When K2AcPuS4 in P2/m is calculated with HSE06 hybrid DFT, the theoretical band gap is 2.41 eV.